First-principles data

MoW2Ta in C2/m, #12, C2/m-ordered, unlike-pair fraction 67% by r2SCAN+rVV10 (remark: doubtful: it includes the strain energy of another functional's geometry) → energy per atom referenced to the C2/m-ordered phase with 44% unlike pairs -9.725 meV/atom
InSc2N3 in P-3m1, #164 by GGA-PBEsol → energy per atom referenced to the C2/m-ordered phase with 44% unlike pairs -5.694 meV/atom
TiWTa2 in C2/c by SCAN (remark: doubtful: it includes the strain energy of another functional's geometry) → energy per atom referenced to the C2/m-ordered phase with 44% unlike pairs -1.419 meV/atom
Zr3CN2 in C2/m, #12 by r²SCAN (remark: doubtful: it includes the strain energy of another functional's geometry) → energy per atom referenced to the C2/m-ordered phase with 44% unlike pairs 9.264 meV/atom
BaNi2GeAs in Cm by LAK (remark: doubtful: it includes the strain energy of another functional's geometry) → energy per atom referenced to the C2/m-ordered phase with 44% unlike pairs -2.169 meV/atom